Calculated properties

PaTaO4F2 (Pnma, orthorhombic)
functional: r²SCAN+rVV10
total magnetic moment per atom: 0.0 μ_B/atom

Zr4Zn2N (Fd-3m)
functional: r2SCAN
formation energy: -0.8 eV/atom

Cd3TeSeS (P3m1)
functional: the study of doping limits (r²SCAN+rVV10, against HSE06's band edges)
lowest Fermi level attainable by p-type doping, referenced to the VBM: -0.48 eV
n-type doping limit below the CBM: -0.73 eV

dolomite-type MgSn(BO3)2
functional: HSE06
formation energy: -2.4 eV/atom

CuCoTe2 (P-3m1, trigonal)
functional: r²SCAN+rVV10
total magnetic moment per atom: 0.0 μ_B/atom

MgCo2Ga4Ge (P2, monoclinic), (1 1 1) facet, spin-restricted
functional: r²SCAN+rVV10
surface energy per unit area: 1.2 J/m^2

Sr3SnTe4 (R-3m), (0001) surface
functional: r2SCAN
surface energy per unit area: 0.2 J/m^2

CaIr2Be2 (I4/mmm, tetragonal), (0 0 1) facet
functional: r2SCAN
work function: 2.6 eV

Ti3Hg2B4 (P-3m1)
functional: r2SCAN
volume per atom: 12 Å^3/atom

Y(BF4)3 (R3c, rhombohedral)
functional: r2SCAN
formation energy: -3.4 eV/atom

AcAu2 (P6/mmm, hexagonal), (10-11) facet
functional: r²SCAN+rVV10
work function: 3.2 eV

V2W2O11 (C2/m, monoclinic), (0 0 1) facet
functional: r²SCAN+U+rVV10
IP: 8.4 eV